Computed values

Mo3Rh5 [Amm2, #38], point defect V_Rh^0 (site 3 of 3), 32-atom cell by EV93 → DOS within ~0.4 eV of EF 0.866 states/eV per atom
D019 Fe3Ga [P63/mmc], Hg substituting for Ga, 1 in 6 by DFT-HSE06 → DOS within ~0.4 eV of EF 0.383 states/eV per atom, DOS spin polarization near EF -45.07 %, total spin magnetic moment of the cell 49.36 Bohr magnetons, highest spin magnetic moment among all atomic sites 2.959 Bohr magnetons
SnGe5 [Pmm2, #25] by r²SCAN-L → DOS within ~0.4 eV of EF 0.045 states/eV per atom
TaNbCo4Al2 [P4/mmm, #123] by DFT (LDA) → DOS within ~0.4 eV of EF 0.719 states/eV per atom, DOS spin polarization near EF -2.45 %, highest spin magnetic moment among all atomic sites 0.820 Bohr magnetons, magnetocrystalline anisotropy per atom (positive favours an easy axis over an easy plane) 0.016 meV atom⁻¹, magnetocrystalline anisotropy energy density (positive for an easy axis) 0.195 MJ/m³, μ_orb of the most magnetic element 0.044 Bohr magnetons
Hf3Te2 [I4/mmm, #139] by rev-vdW-DF2 → DOS within ~0.4 eV of EF 0.604 states/eV per atom
SnZr2MoS8 [C2/m, #12], point defect Zr_i^0, 24-atom cell by TPSS → DOS within ~0.4 eV of EF 0.410 states/eV per atom
Zr2TiPt2Ni [P2_1/m, #11] by DFT-r2SCAN → DOS within ~0.4 eV of EF 0.706 states/eV per atom
Ag3In4Sn [P3m1, #156], point defect Pb_Sn, 1 in 4 by DFT-r2SCAN (remark: doubtful: the cells may differ in a second way, such as a distortion that only some of them made, so their differences needn't come from the stated change) → DOS within ~0.4 eV of EF 0.367 states/eV per atom
BaPdSi [P213] by rev-vdW-DF2 → DOS within ~0.4 eV of EF 0.350 states/eV per atom
Hf6MnSn2 [P-62m, #189] by DFT (LDA) → DOS within ~0.4 eV of EF 0.909 states/eV per atom
fluorite-type vanadium dihydride, point defect W_V, 1 in 16 by WC → DOS within ~0.4 eV of EF 0.512 states/eV per atom
La2YPt4Ga3 [C222] by DFT-r2SCAN (remark: doubtful) → DOS within ~0.4 eV of EF 0.617 states/eV per atom
ZnV2O4 [I41/amd], Ge substituting for Zn, 1 in 4 by DFT-r2SCAN (remark: not the ground state) → DOS within ~0.4 eV of EF 0.389 states/eV per atom, DOS spin polarization near EF 99.55 %, total spin magnetic moment of the cell 16 Bohr magnetons, highest spin magnetic moment among all atomic sites 1.713 Bohr magnetons
SnSi3CGe3 [Pmm2], neutral C vacancy, 32-atom cell by GFN1-xTB (tight binding) → DOS within ~0.4 eV of EF 0.274 states/eV per atom
PdPt3Ni4Sn8 [I4mm, #107] by vdW-DF2 → DOS within ~0.4 eV of EF 0.484 states/eV per atom
Sr6Ru3O14 [P3, #143], point defect Os_Ru (site 2 of 3), 1 in 6 by DFT-r2SCAN (remark: not the ground state; doubtful: two programs disagree under PBEsol) → DOS within ~0.4 eV of EF 0.192 states/eV per atom, DOS spin polarization near EF -93.48 %, total spin magnetic moment of the cell 12 Bohr magnetons, highest spin magnetic moment among all atomic sites 1.751 Bohr magnetons